Calculated properties

1. borosilicate glass with an atomic ratio B:Si = 4:15 (modeled as Si30B8O72), reaction B-O + HCl → B-Cl + H-O of one molecule with one B-O bond, at the TS of one bond taken as typical, 1.36 Å long, attacked B 3-fold coordinated by O, leaving O attached to 1 B and 1 Si at 143° from the bond: r2SCAN+rVV10 (remark: the glass is a bond-switching model; the highest of 2 saddles) Bader charge of the attacked B 2.37 e, Bader charge of the leaving O -1.55 e, Bader charge of the molecule's Cl -0.62 e, Bader charge of the transferred H 0.61 e
2. 4H-SiC, point defect Ca_Si, 4H polytype, charge +1, spin 3/2, on the quasi-cubic site of Si, about Cs symmetry, nucleus: Ca with 5 C at 2.24 to 2.98 Å, part of the defect, 2.25 Å from the atom with the most spin: PBEsol on HSE06 geometries (remark: a state with opposed spins is lower; the ground state is unsure; the isotropic part lacks core polarization) isotropic ⁴³Ca hyperfine coupling a 1.96 MHz, axial ⁴³Ca hyperfine coupling b (A∥ = a + 2b) 0.58 MHz
3. the reaction Co(acac)2(g) + 2 SiH4(g) → CoSi2(s) + 6/5 CH2CCCCH2(g) + 4 CO(g) + 43/5 H2(g), acac: acetylacetonate: RPBE//rev-vdW-DF2 (remark: this method missed its lab check, putting depositions too far uphill) electronic reaction energy 7.86 eV, reaction free energy with each gas at 1 bar (200 °C) -0.73 eV, reaction free energy with each gas at 1 bar (300 °C) -2.21 eV, reaction free energy with each gas at 1 bar (400 °C) -3.70 eV
4. α-cristobalite SiO2(101) with 4.9 single silanols per nm², C atom (in C10H16, which has no bond to the surface; bonded to 3 C; one of 4 alike) of reacted Sr(C5Me5)2 (split into C10H15Sr (on O) and C10H16 (with H from the slab, with no bond to the surface)), coverage 0.61 per nm²: HSE06 ΔSCF on r2SCAN+rVV10 geometries (remark: its lab check passed, but had no case like this; other products may be lower) core-level C 1s binding energy (from the vacuum level of the adsorbate-free surface, calibrated to one measured line) 289.64 eV
5. Re_5 cluster on monolayer WS2, lowest-energy structure found, unreacted with the surface: DFT (PBEsol) (remark: the same calculation in r2SCAN+rVV10 missed its lab check) energy per atom relative to the bulk metal 3.46 eV, binding energy per atom against free atoms (positive if bound) 5.32 eV
6. TiN [Fm-3m], open step along [11-2] on the Ti-ended (111) surface, unreconstructed, one layer high, from the vicinal (375) surface with terraces 7.4 Å wide, second lowest-energy edge termination in PBEsol at midway chemical potentials, whose least coordinated atom is Ti with 2 neighbours, stoichiometric: RPBE on rescaled PBEsol geometries (remark: such dipoles came out smaller than the few measured ones) step dipole moment per period (positive if it lowers the work function) 1.027 D
7. the aqueous cleavage of the Hf-O bond of Hf(OH)F2-OHf(OH)3 (a cluster model of HfO2) by HF with H3O⁺, 3 further explicit waters, etchant at 1 mol/L, its parts already together, an alternative to the lowest path found, a path on which the metal first binds the new group: PBE0-D3(BJ)/SMD//B3LYP-D4 (remark: this method missed its lab check; a structure keeps a stray imaginary mode; the metal has fewer neighbors than in many solids, so may react far more easily than its film; the metal may hold too few waters; ωB97M-V's barriers on metals are below measured ones; forms with a further bridge, which can be much lower, were left out) Gibbs energy barrier at 25 °C (largest rise from the reactants or any minimum reached first) 65.0 kJ/mol
8. Mo(NH3)(PF3)4_ads → Mo(PF3)4_ads + NH3_ads on Mo2N(001) (β phase, Mo/N surface termination): harmonic transition-state theory on rev-vdW-DF2 (remark: this method missed its lab check on barriers; further bonds break past the saddle) log10 of the forward rate constant in s⁻¹ (200 °C) 8.6, log10 of the forward rate constant in s⁻¹ (300 °C) 9.4, log10 of the forward rate constant in s⁻¹ (400 °C) 9.9
9. subsurface interstitial O under the Si-terminated MnP-type RhSi(011) surface, axes b < a < c, O adlayer of 5.1 atoms/nm² (4 per cell), minimum-energy site ≤ 2.15 Å deep for the most weakly bound atom, with the rest left on the surface: rev-vdW-DF2 (remark: this method missed its lab check on pure metals; reference state: metastable, as a structure with a displaced host atom lies lower) energy relative to O on the surface 1.16 eV
10. zinc blende InP, point defect Li_In, charge -2, atom: In with 4 P at 2.52 to 2.58 Å, 4.1 Å from the defect: PBEsol ΔSCF on r2SCAN geometries (remark: such values missed their lab check, which had only other elements; one k-point can split like atoms by about 0.3 eV) core-level In 3d binding-energy shift (relative to the perfect crystal) -0.53 eV
11. wurtzite GaN, Vac_N-Mn_Ga complex, charge +2, spin 3/2, about Cs symmetry, nucleus: Ga with 4 N at 1.93 to 1.98 Å, 3.08 Å from the atom with the most spin, mean of 2 alike: DD-PBE0 on HSE06 geometries (remark: may be spin-contaminated) quadrupole coupling eQVzz/h of ⁶⁹Ga 10.8 MHz, net spin on the atom (in its Voronoi cell) 0.008 electrons
12. the reactant complex of the gas-phase oxidative addition Mo(CO)5 + HBr → MoHBr(CO)5, singlet: PW6B95-D3(BJ)//ωB97X-D3(BJ) (remark: not checked against measurements) enthalpy at 298 K relative to the separated reactants -58.8 kJ/mol
13. Mo in place of one Si atom 5.0 Å below the Si/Ti-terminated TiSi(210) surface, axes b < c < a: rev-vdW-DF2 height of Mo above the clean surface's top atoms -4.72 Å, displacement of Mo from the lattice site 0.40 Å, distance from Mo to the nearest Ti 2.50 Å, distance from Mo to the nearest Si 2.54 Å, Bader charge of Mo -0.79 e, largest displacement of a host atom 0.32 Å
14. amorphous Ga-Zn oxide (Ga:Zn = 5:1), Ga atom (bonded to 5 O; to 4 O without the defect; 2.92 Å from the defect) at interstitial H (charge +1; as a hydroxyl; nearest metals Ga at 2.3 Å, Ga at 2.4 Å, Ga at 2.7 Å, Ga at 2.9 Å and Ga at 3.0 Å): LAK on r2SCAN geometries (remark: such values missed their lab check; a learned potential made the glass; the sign means little, as η is near 1) quadrupole coupling C_Q of ⁷¹Ga 22.1 MHz
15. brookite TiO2 with 2 Mg for Ti and 2 O vacancies in 8 formula units, lowest arrangement found, stress-free, space group P-1: r2SCAN+rVV10 (remark: not checked against measurements; the brookite cell is partly reconstructed; the brookite cell's phonons weren't tested) mean bond length of Ti 1.913 Å, effective coordination number of Ti 5.1, mean bond length of Mg 2.011 Å, effective coordination number of Mg 4.6
16. the reaction AlH3(N(CH3)3)* → AlH2(N(CH3)3)* + H* on Al-terminated RuAl(100) precovered with 13.0 F per nm², 1.07 nm² cell: harmonic transition-state theory on optB88-vdW//rev-vdW-DF2 (remark: the same calculation in rev-vdW-DF2 missed its lab check on clean surfaces' barriers; the surface itself rearranges; the layer rearranges into a higher form than its reference, and a lower one may exist; no saddle, as the path falls straight to the products; may be too fast, as any rise to the separated fragments isn't counted) log10 of the reaction probability per collision from the gas (300 °C, if the layer doesn't block it) 0.0
17. the reaction MoH2Cp2* → MoH2(cyclo[CCHCHCHCH])(Cp)* + H* on Mo/Si-terminated tetragonal MoSi2(110): r2SCAN+rVV10//rev-vdW-DF2 (remark: the same calculation in rev-vdW-DF2 missed its lab check) activation barrier from the adsorbed reactant 0.52 eV, energy of the transition state relative to the gas-phase reactant -2.33 eV
18. In-Ga-Zn oxide (amorphous, 3:1:1 metal atomic ratio), O atom (bonded to 3 In and 1 Ga; 3.76 Å from the defect) at an O vacancy holding two H (charge 0; as two H on metals; the missing O was bonded to 4 In; nearest metals In at 2.1 Å, In at 2.2 Å, In at 2.4 Å, In at 2.6 Å and In at 3.8 Å): LAK on r2SCAN geometries (remark: such values missed their lab check; a learned potential made the glass; the structure isn't a minimum in HSE06) quadrupole coupling C_Q of ¹⁷O -1.41 MHz
19. gaseous MgPh2, name: diphenylmagnesium: G0W0@ωB97X-D3(BJ)//ωB97X-D3(BJ) (remark: not checked against measurements) binding energy of occupied level 8 (counted from the highest, with levels of like energy grouped) 14.5 eV, binding energy of occupied level 9 (counted from the highest, with levels of like energy grouped) 15.1 eV, binding energy of occupied level 10 (counted from the highest, with levels of like energy grouped) 16.8 eV, binding energy of occupied level 11 (counted from the highest, with levels of like energy grouped) 19.0 eV, binding energy of occupied level 12 (counted from the highest, with levels of like energy grouped) 23.0 eV, binding energy of occupied level 13 (counted from the highest, with levels of like energy grouped) 25.9 eV
20. orthorhombic HfO2 [Pca21], Ta_Hf-Mg_Hf complex, charge -2, spin 1/2, about C1 symmetry, nucleus: Mg with 6 O at 2.12 to 2.30 Å, part of the defect, 3.65 Å from the atom with the most spin: DD-PBE0 on HSE06 geometries (remark: the electron may be partly the host's own) quadrupole coupling eQVzz/h of ²⁵Mg -5.35 MHz, net spin on the atom (in its Voronoi cell) 0.000 electrons
21. orthorhombic Mo2C [Pbcn], ζ-Fe2N type, a < c < b, (010)[001] shear, other stresses relaxed: r2SCAN meta-GGA (remark: past the first instability in r2SCAN) shortest Mo-C distance (among the unstrained crystal's neighbours, at the highest stress) 2.04 Å, longest Mo-C distance (among the unstrained crystal's neighbours, at the highest stress) 2.27 Å
22. a-Ga2O3, reaction Ga-O + NH3 → Ga-NH2 + H-O of one molecule with one Ga-O bond, attack at the Ga of one GaO4 unit, 1.84 Å bond taken as typical, leaving O shared by 3 Ga at 114° and 114° to this bond: PBE0-D3(BJ) on r2SCAN+rVV10 geometries (remark: a learned potential made the glass; the attacked bond doesn't fully break) theoretical gap of the cell at Γ (at the transition state) 4.40 eV, theoretical gap of the cell at Γ (in the product) 3.76 eV
23. HfZrO4 [Pc], Al on Zr's site next to Ga on Hf's site, polar orthorhombic phase, Hf and Zr in alternate (001) planes, charge -2, atom: Ga with 5 O at 1.90 to 2.13 Å, part of the defect: r2SCAN meta-GGA Bader charge of Ga (ground state) 1.94 e
24. tetragonal GaAlSb2 [P-4m2], point defect Mg_i, atomically ordered alloy, each species in equilibrium with its pure elemental phase: HSE06 hybrid DFT (remark: a lower state may be missing; not checked against measurements) formation energy with Fermi level at valence band top (charge +2) 0.07 eV
25. saturated AlN(10-10) with one Al–NH2 bond per topmost Al and one N–H bond per topmost N, band of the rock of CH3 bonded to N (mixed with the rock of CH3 bonded to C; the higher in wavenumber of 2 such; 3 modes per cell) at the reacting site after the step N-H* + Hf(NEtMe)4 → N-Hf(NEtMe)3* + HNEtMe, in-plane cell area of 0.9 nm²: rev-vdW-DF2 (remark: the product may have lower forms) harmonic wavenumber (intensity-weighted mean) 1196 cm-1
26. a single W adatom on one layer of pseudomorphic Ru on W(110): RPBE (remark: the same calculation in r2SCAN+rVV10 missed its lab check on metal adatoms; a lower site may have been missed; the adatom is metastable, as it's lower once it enters or rearranges the surface; the clean slab's structure differs between functionals; the added element's arrangement is assumed) adsorption energy from the free atom (negative if bound) -6.215 eV
27. supported Fe_5 cluster on bare WC(0001), W-terminated, no chemical reaction with the support: r2SCAN+rVV10 (remark: this method missed its lab check) energy of the heaped or upright form less the flat-lying form 1.47 eV
28. free-standing (100) slab of nonpolar orthorhombic (Pbcn) ZrO2 with 6 cation layers, both surfaces with 1 × (2 F in place of one O) per 29 Å² cell each, indexed to a 5.0 Å × 5.6 Å × 5.2 Å cell: r2SCAN+rVV10 (remark: not checked against measurements; the Pbcn crystal isn't quite a minimum) polar displacement of the cations relative to the anions in the film's middle (in-plane magnitude) 0.156 Å, polar displacement of the cations relative to the anions in the film's middle (out-of-plane magnitude) 0.000 Å
29. trigonal Ni2Al3 [P-3m1], W impurity, rich limits from the elemental reference phases or the onset of spontaneous vacancy formation, neglecting secondary compound phases: optB86b-vdW on r2SCAN geometries (remark: the same calculation in r2SCAN missed its lab check) equilibrium activation energy of diffusion by Al vacancies, from its most stable site (Ni-rich) 2.78 eV, equilibrium activation energy of diffusion by Al vacancies, from its most stable site (Al-rich) 4.20 eV
30. (0001)-oriented β-Si3N4 with 6.0 NH2 and 6.0 NH surface species per nm², band of the Hf-N stretch of NH2 bonded to Hf (one mode per cell) at the reacting site before the step N-HfCl2(NH2)* + NH3 → N-HfCl(NH2)2* + HCl (earlier: HfCl4 binds at N-H and loses Cl as HCl, then NH3 replaces the grafted group's Cl with NH2, releasing HCl), in-plane cell area of 1.5 nm²: DFT (PBEsol) mean length of the stretching bonds 2.118 Å
31. diamond-cubic Ge [Fd-3m], As_Ge-As_Ge complex, most stable configuration of each charge state: r2SCAN meta-GGA (remark: the pair may not be bound) lowest principal value of the elastic dipole (positive if it expands the crystal) (charge +1, Fermi level at the valence band top) 1.1 eV, middle principal value of the elastic dipole (positive if it expands the crystal) (charge +1, Fermi level at the valence band top) 1.1 eV, highest principal value of the elastic dipole (positive if it expands the crystal) (charge +1, Fermi level at the valence band top) 9.5 eV
32. amorphous In-Ga-Zn oxide (In:Ga:Zn = 1:3:2), O atom (bonded to 3 Ga and 1 Zn at 1.94 to 2.09 Å), defect-free, quenched sample 6: r2SCAN with semicore states (remark: such values missed their lab check; a learned potential made the glass; the sign means little, as η is near 1) quadrupole coupling C_Q of ¹⁷O -2.53 MHz